Calculated properties

With DFT-r2SCAN, we obtain for YB4 [P4/mbm] an E_f of -0.66 eV per atom. In the lab, it shows a formation enthalpy of -261.7 kJ/mol, or -0.5425 eV/atom (UB4 type, 298 K, reaction calorimetry with Pt).
With DFT-r2SCAN, we obtain for Sr3Ti2Ge(BO3)6 [P-1] a magnetic moment of 0.00 μ_B/atom.
Calculations on CdZnAs4 [F222] (temperature: 600, bands: hse06, carriers: electrons, doping: 19) with AMSET without the carriers' screening of phonons (r2SCAN's bands fitted to HSE06's, with spin-orbit coupling) yield a Fröhlich scattering rate for electrons in the pristine material at 600 K of 46.5 per ps and an n-type Seebeck coefficient S (10¹⁹ cm⁻³, 600 K, AMSET) of -269 μV/K.
With Boltzmann equation in r2SCAN+rVV10, we obtain for yttrium tantalum sulfide (YTa3S6) [P6322] (temperature: 300) a directionally averaged lattice thermal conductivity κ_L at 300 K from the r2SCAN phonon BTE of 14.70 W/m·K, a smallest principal value of the lattice thermal conductivity tensor at 300 K from the Boltzmann transport equation with r²SCAN of 6.53 W/m·K, a r2SCAN Boltzmann-transport lattice thermal conductivity anisotropy (highest/lowest direction) at 300 K of 2.87, a mean relative phonon linewidth at 300 K (BTE, r2SCAN) of 0.31 % and a relative coherence contribution to the lattice thermal conductivity at 300 K (BTE, r2SCAN) of 0.80 %.
With DFT-PBEsol, we obtain for Ti5Sn2H8 [P4/mmm] a mass per unit volume of 5.41 g/cm3 and a DOS at the Fermi level of 0.70 per eV per atom.
With DFT-r2SCAN, we obtain for Ti6HgB8C [R3m] an electrical resistivity of a square nanowire 8 nm wide at 300 K (r2SCAN) of 21.3 micro-ohm cm.
Calculations on the (114) BeSi3As2 surface [I-4m2] with DFT-r2SCAN yield an E_surf of 1.23 J/m².
With DFT-HSE06, we obtain for K2Mg4SiAs2 [I4/mmm] a calculated bandgap energy of 1.50 eV.
With DFT-r2SCAN, we obtain for Mg3ScTi15N20 [R3m] a V/N of 9.7 Å³/atom.
Calculations on Tl2CuCdScTe4 [P3m1] (temperature: 300) with DFT-r2SCAN yield a lattice thermal conductivity κ_L in the c direction at 300 K from the phonon BTE with the r2SCAN functional of 0.25 W/m·K.
With DD-r2SCANH with spin-orbit coupling, we obtain for ZnAlON [R3m] an E_g^dir − E_g (DD-r2SCANH) of 0.00 eV.
With DFT-r2SCAN, we obtain for CsKI2 [P4/mmm] a mass per unit volume of 3.34 g/cm3, an energy relative to competing phases of 35 meV/atom and an E_coh of 2.72 eV per atom.
Calculations on Cu2Al2Te3Se [C2] with Boltzmann equation in r2SCAN+rVV10 yield a relative coherence contribution to the lattice thermal conductivity at 300 K (BTE, r2SCAN) of 0.78 %, a r2SCAN Boltzmann-transport lattice thermal conductivity anisotropy (highest/lowest direction) at 300 K of 1.09, a smallest principal value of the lattice thermal conductivity tensor at 300 K from the Boltzmann transport equation with r²SCAN of 8.02 W/m·K, a mean relative phonon linewidth at 300 K (BTE, r2SCAN) of 1.31 % and an average κ_lat (r2SCAN+vdW, 300 K) of 8.4 W/m·K.
With DFT-r2SCAN, we obtain for the (111) surface of palladium platinum sulfide (PdPt4S5) [P42/m] an E_surf of 1.08 J/m².
With DFT-r2SCAN, we obtain for C15 CaAl2 [Fd-3m] a lowest principal value of ρ_e-ph at 300 K from r2SCAN with any correction for spin-orbit interaction of 10.13 micro-ohm cm and a weight resistivity due to phonon scattering (T = 300 K) of 25.0 μΩ cm g/cm³.
With DFT-r2SCAN, we obtain for the (11-20) surface of BaMgNi2O6 [R-3] (no spin) (remark: may be polar) an E_surf of 1.34 J/m².